DFT results

the reaction AlH2(Me-amd)* → AlH2* + Me-amd* on Al/Rh-terminated RhAl(110), Me-amd: N,N'-dimethylacetamidinate / rev-vdW-DF2 (remark: this method missed its lab check; only an estimate, as no saddle converged; further bonds break past the saddle) / activation energy (Ea) relative to the adsorbed reactant state: 1.92 eV / transition-state energy referenced to the vapour-phase reactant: -1.48 eV